First-principles data

formula & case & functional & remark & result \\
\hline
clean Ir(111) & Cl atom (bonded to B, and to Ir of the surface; one of 2 alike) of intact adsorbed BCl3, surface concentration Γ = 0.98 nm⁻² & r2SCAN ΔSCF on r2SCAN+rVV10 geometries & not checked against measurements; at best metastable, as a reacted form is lower & core-level Cl 2p3/2 binding-energy shift (relative to Cl bonded to B in gaseous BCl3, after adding the adsorbate-free surface's work function) -2.66 eV; initial-state part of the Cl 2p3/2 shift (relative to Cl bonded to B in gaseous BCl3, after adding the adsorbate-free surface's work function) 0.63 eV; final-state (screening) part of the Cl 2p3/2 shift (relative to Cl bonded to B in gaseous BCl3, after adding the adsorbate-free surface's work function) -3.29 eV \\
AlN(10-10) slab with each top Al terminated by a single NH$_{2}$ and each top N by a single H & Cl atom (in ClH2Si; bonded to Si; accepting 3 H bonds from N) of the adsorbed product of the step N-H* + SiH2Cl2 → N-SiH2Cl* + HCl, surface concentration Γ = 1.08 nm⁻² & HSE06 ΔSCF on r2SCAN+rVV10 geometries & not checked against measurements; the product may have lower forms & core-level Cl 2p3/2 binding-energy shift (relative to Cl bonded to Si in gaseous SiH2Cl2) -4.79 eV \\
bare NiSi(010), in the setting Pnma, whose b is the shortest axis & Cl atom (bonded to Si) of intact adsorbed SiCl4, coverage 0.89 per nm² & r2SCAN ΔSCF on r2SCAN+rVV10 geometries & not checked against measurements; the thin slab distorts; the surface is metastable, as it has a lower form; at best metastable, as a reacted form is lower; a charge-transfer final state, so the main line may lie higher & core-level Cl 2p3/2 binding-energy shift (relative to Cl bonded to Si in gaseous SiCl4, after adding the adsorbate-free surface's work function) -2.44 eV; final-state (screening) part of the Cl 2p3/2 shift (relative to Cl bonded to Si in gaseous SiCl4, after adding the adsorbate-free surface's work function) -2.11 eV \\
clean Cu(111) & Cl atom (in Cl4Mo; bonded to Mo, and to Cu of the surface; one of 2 alike) of the adsorbed product of the step MoCl5 → MoCl4* + Cl*, surface concentration Γ = 1.14 nm⁻² & PBEsol ΔSCF on r2SCAN+rVV10 geometries & not checked against measurements; the product may have lower forms & core-level Cl 2p3/2 binding-energy shift (relative to Cl bonded to H in gaseous HCl, after adding the adsorbate-free surface's work function) -4.08 eV \\
pristine surface of amorphous Al$_{2}$O$_{3}$ & Cl atom (bonded to Hf; Cl-Hf 2.36 Å) of intact adsorbed HfCl4, surface concentration Γ = 0.90 nm⁻² & r2SCAN ΔSCF on r2SCAN+rVV10 geometries & not checked against measurements; one small patch, and a learned potential made the glass; at best metastable, as a reacted form is lower & core-level Cl 2p3/2 binding-energy shift (relative to Cl bonded to Hf in gaseous HfCl4) -1.44 eV; initial-state part of the Cl 2p3/2 shift (relative to Cl bonded to Hf in gaseous HfCl4) -0.52 eV; final-state (screening) part of the Cl 2p3/2 shift (relative to Cl bonded to Hf in gaseous HfCl4) -0.92 eV \\
bare GaN(10-10) & Cl atom (in Cl2MoO2; bonded to Mo, and to Ga of the surface) of reacted MoO2Cl2 (split into ClMoO2 (on Ga and N) and Cl (on Ga)), coverage 1.01 per nm² & HSE06 ΔSCF on r2SCAN+rVV10 geometries & not checked against measurements; other products may be lower & core-level Cl 2p3/2 binding-energy shift (relative to Cl bonded to Mo in gaseous MoO2Cl2) -2.69 eV \\
bare Ru(0001) & Cl atom (in Cl3W; bonded to W) of the adsorbed product of the step WCl4* → WCl3* + Cl* (earlier: WCl5 dissociates at its bond to Cl), coverage 0.99 per nm² & r2SCAN ΔSCF on r2SCAN+rVV10 geometries & not checked against measurements; the product may have lower forms & core-level Cl 2p3/2 binding-energy shift (relative to Cl bonded to H in gaseous HCl, after adding the adsorbate-free surface's work function) -4.45 eV; initial-state part of the Cl 2p3/2 shift (relative to Cl bonded to H in gaseous HCl, after adding the adsorbate-free surface's work function) -0.51 eV; final-state (screening) part of the Cl 2p3/2 shift (relative to Cl bonded to H in gaseous HCl, after adding the adsorbate-free surface's work function) -3.94 eV \\
clean (100) surface of silicon with p(2×2) ordering of buckled dimers & Cl atom (bonded to Ta; Cl-Ta 2.25 Å; one of 2 alike) of intact adsorbed TaCl5, surface concentration Γ = 0.85 nm⁻² & HSE06 ΔSCF on r2SCAN+rVV10 geometries & not checked against measurements; partly dissociated, with a bond stretched by over 18%; at best metastable, as a reacted form is lower; less sure, as electrons probably drifted into a level that the hole pulls down & core-level Cl 2p3/2 binding-energy shift (relative to Cl bonded to Ta in gaseous TaCl5, 2.27 Å from its heavy neighbour) -1.47 eV \\
monoclinic HfO$_{2}$ with a fluorinated (001) face carrying bridging fluorine at an areal density of 7.6 nm⁻² & Cl atom (bonded to Hf of the surface) of reacted SiMe3Cl (split into C3H9Si (on O) and Cl (on Hf)), surface concentration Γ = 0.95 nm⁻² & PBEsol ΔSCF on r2SCAN+rVV10 geometries & not checked against measurements; one of several forms of this termination; the surface is metastable, as it has a lower form; other products may be lower & core-level Cl 2p3/2 binding-energy shift (relative to Cl bonded to Si in gaseous SiMe3Cl) -1.66 eV \\
bare Rh(111) & Cl atom (bonded to H, and to Rh of the surface) of intact adsorbed HCl, coverage 1.01 per nm² & PBEsol ΔSCF on r2SCAN+rVV10 geometries & not checked against measurements; at best metastable, as a reacted form is lower & core-level Cl 2p3/2 binding-energy shift (relative to Cl bonded to H in gaseous HCl, after adding the adsorbate-free surface's work function) -1.87 eV \\
OH-terminated amorphous SiO$_{2}$ (4.1 OH nm⁻²) & Cl atom (in BCl2; bonded to B; one of 2 alike) of the adsorbed product of the step O-H* + BCl3 → O-BCl2* + HCl, surface concentration Γ = 0.69 nm⁻² & PBEsol ΔSCF on r2SCAN+rVV10 geometries & not checked against measurements; one small patch, and a learned potential made the glass; the surface is metastable, as it has a lower form; the product may have lower forms & core-level Cl 2p3/2 binding-energy shift (relative to Cl bonded to B in gaseous BCl3) -0.78 eV \\
clean β-Si$_{3}$N$_{4}$(0001) surface & Cl atom (bonded to Si of the surface) of reacted AlMe2Cl (split into Al (on N), 2 × CH3 (on Si) and Cl (on Si)), surface concentration Γ = 0.67 nm⁻² & HSE06 ΔSCF on r2SCAN+rVV10 geometries & not checked against measurements; the surface is metastable, as it has a lower form; other products may be lower & core-level Cl 2p3/2 binding-energy shift (relative to Cl bonded to Al in gaseous AlMe2Cl) -0.28 eV \\
clean Mo(110) & Cl atom (in ClTi; bonded to Ti, and to Mo of the surface) of the adsorbed product of the step TiCl2* → TiCl* + Cl* (earlier: TiCl4 dissociates at its bond to Cl, then the fragment gives Cl to the face), surface concentration Γ = 0.89 nm⁻² & PBEsol ΔSCF on r2SCAN+rVV10 geometries & not checked against measurements; the product may have lower forms & core-level Cl 2p3/2 binding-energy shift (relative to Cl bonded to Ti in gaseous TiCl4, after adding the adsorbate-free surface's work function) -2.35 eV \\
bare TiN(100) & Cl atom (bonded to Zr, and to Ti of the surface; one of 4 alike) of intact adsorbed ZrCl4, coverage 0.86 per nm² & r2SCAN ΔSCF on r2SCAN+rVV10 geometries & not checked against measurements & core-level Cl 2p3/2 binding-energy shift (relative to Cl bonded to Zr in gaseous ZrCl4, after adding the adsorbate-free surface's work function) -3.82 eV; initial-state part of the Cl 2p3/2 shift (relative to Cl bonded to Zr in gaseous ZrCl4, after adding the adsorbate-free surface's work function) -1.67 eV; final-state (screening) part of the Cl 2p3/2 shift (relative to Cl bonded to Zr in gaseous ZrCl4, after adding the adsorbate-free surface's work function) -2.15 eV \\
clean (100) surface of germanium with p(2×2) ordering of buckled dimers & Cl atom (bonded to Ge of the surface) of reacted SiHCl3 (split into Cl2HSi (on Ge) and Cl (on Ge)), surface concentration Γ = 0.78 nm⁻² & r2SCAN ΔSCF on r2SCAN+rVV10 geometries & not checked against measurements; other products may be lower & core-level Cl 2p3/2 binding-energy shift (relative to Cl bonded to Si in gaseous SiHCl3) -3.47 eV; initial-state part of the Cl 2p3/2 shift (relative to Cl bonded to Si in gaseous SiHCl3) -1.02 eV; final-state (screening) part of the Cl 2p3/2 shift (relative to Cl bonded to Si in gaseous SiHCl3) -2.45 eV \\
clean RuAl(110) surface & Cl atom (bonded to 2 Ru and Al of the surface) of reacted SiMe3Cl (split into C2H6Si (on Ru), CH3 (on Ru) and Cl (on Al and Ru)), surface concentration Γ = 1.00 nm⁻² & r2SCAN ΔSCF on r2SCAN+rVV10 geometries & not checked against measurements; other products may be lower & core-level Cl 2p3/2 binding-energy shift (relative to Cl bonded to Si in gaseous SiMe3Cl, after adding the adsorbate-free surface's work function) -1.74 eV; initial-state part of the Cl 2p3/2 shift (relative to Cl bonded to Si in gaseous SiMe3Cl, after adding the adsorbate-free surface's work function) 1.56 eV; final-state (screening) part of the Cl 2p3/2 shift (relative to Cl bonded to Si in gaseous SiMe3Cl, after adding the adsorbate-free surface's work function) -3.30 eV \\
clean NiAl(110) surface & Cl atom (bonded to Al and 2 Ni of the surface) of reacted Si2Cl6 (split into Cl5Si2 (on Ni) and Cl (on Al and Ni)), surface concentration Γ = 1.08 nm⁻² & r2SCAN ΔSCF on r2SCAN+rVV10 geometries & not checked against measurements; other products may be lower & core-level Cl 2p3/2 binding-energy shift (relative to Cl bonded to Si in gaseous Si2Cl6, after adding the adsorbate-free surface's work function) -2.71 eV; initial-state part of the Cl 2p3/2 shift (relative to Cl bonded to Si in gaseous Si2Cl6, after adding the adsorbate-free surface's work function) 0.34 eV; final-state (screening) part of the Cl 2p3/2 shift (relative to Cl bonded to Si in gaseous Si2Cl6, after adding the adsorbate-free surface's work function) -3.05 eV \\
clean W(110) & Cl atom (bonded to B, and to W of the surface; one of 3 alike) of intact adsorbed BCl3, surface concentration Γ = 0.88 nm⁻² & PBEsol ΔSCF on r2SCAN+rVV10 geometries & not checked against measurements; at best metastable, as a reacted form is lower & core-level Cl 2p3/2 binding-energy shift (relative to Cl bonded to B in gaseous BCl3, after adding the adsorbate-free surface's work function) -2.21 eV \\
pristine surface of amorphous InGaZnO$_{4}$ & Cl atom (bonded to 2 Zn of the surface) of reacted MoO2Cl2 (split into ClMoO2 (on Ga and O) and Cl (on Zn)), surface concentration Γ = 0.86 nm⁻² & r2SCAN ΔSCF on r2SCAN+rVV10 geometries & not checked against measurements; one small patch, and a learned potential made the glass; other products may be lower & core-level Cl 2p3/2 binding-energy shift (relative to Cl bonded to Mo in gaseous MoO2Cl2) -1.89 eV; initial-state part of the Cl 2p3/2 shift (relative to Cl bonded to Mo in gaseous MoO2Cl2) -0.73 eV; final-state (screening) part of the Cl 2p3/2 shift (relative to Cl bonded to Mo in gaseous MoO2Cl2) -1.16 eV \\
bare monoclinic ZrO2(-111) & Cl atom (bonded to 2 Zr of the surface) of reacted SiHCl3 (split into Cl2HSi (on O and Zr) and Cl (on Zr)), coverage 0.75 per nm² & HSE06 ΔSCF on r2SCAN+rVV10 geometries & not checked against measurements; other products may be lower & core-level Cl 2p3/2 binding-energy shift (relative to Cl bonded to Si in gaseous SiHCl3) -3.25 eV \\
clean MgO(100) surface & Cl atom (bonded to Si, and to Mg of the surface; Cl-Si 2.27 Å, Cl-surface Mg 2.55 Å; one of 2 alike) of intact adsorbed Si2Cl6, surface concentration Γ = 0.71 nm⁻² & PBEsol ΔSCF on r2SCAN+rVV10 geometries & not checked against measurements; a bond of the surface opens & core-level Cl 2p3/2 binding-energy shift (relative to Cl bonded to Si in gaseous Si2Cl6) -3.06 eV \\
clean CoSi$_{2}$(111) with the surface stacking sequence Si/Co/Si & Cl atom (bonded to Ti; Cl-Ti 2.22 Å) of intact adsorbed TiCl4, surface concentration Γ = 0.91 nm⁻² & PBEsol ΔSCF on r2SCAN+rVV10 geometries & not checked against measurements; at best metastable, as a reacted form is lower & core-level Cl 2p3/2 binding-energy shift (relative to Cl bonded to Ti in gaseous TiCl4, after adding the adsorbate-free surface's work function) -2.58 eV \\